First-principles data

Q: What does r2SCAN+rVV10 give for a 3-atom Al cluster on Mo(110) (lowest heaped or upright form)?
A: The minimum intra-cluster Al-Al bond length is 2.53 angstrom, the shortest interatomic distance to Mo in the surface is 2.56 angstrom, the net Hirshfeld spin moment of the cluster is 0.0 Bohr magnetons and the cluster–substrate binding energy excluding the relaxation of the detached cluster (positive = bound) is 7.36 eV.

Task: estimate the GGA-PBEsol result for 6-atom Al cluster on the Rh(111) surface (lowest flat-lying form).
Answer: minimum intra-cluster Al-Al bond length 2.76 angstrom, shortest interatomic distance to Rh in the surface 2.40 angstrom, Bader charge transfer from the cluster to the support (positive when the cluster loses electrons) 6.66 e, net Hirshfeld spin moment of the cluster 0.0 Bohr magnetons and cluster–substrate binding energy excluding the relaxation of the detached cluster (positive = bound) 18.25 eV

Task: estimate the r2SCAN+rVV10 result for Al_4 on clean TiN(100) (lowest heaped or upright form).
Answer: minimum intra-cluster Al-Al bond length 2.57 angstrom, shortest interatomic distance to N in the surface 1.91 angstrom, Bader charge transfer from the cluster to the support (positive when the cluster loses electrons) 1.24 e, net Hirshfeld spin moment of the cluster 0.0 Bohr magnetons and cluster–substrate binding energy excluding the relaxation of the detached cluster (positive = bound) 6.61 eV

Task: estimate the r2SCAN+rVV10 result for Al_2 on clean InP(110) (lowest flat-lying form) (remark: the flat form isn't level).
Answer: minimum intra-cluster Al-Al bond length 2.66 angstrom, shortest interatomic distance to P in the surface 2.44 angstrom, Bader charge transfer from the cluster to the support (positive when the cluster loses electrons) 1.26 e, net Hirshfeld spin moment of the cluster 0.0 Bohr magnetons and cluster–substrate binding energy excluding the relaxation of the detached cluster (positive = bound) 3.77 eV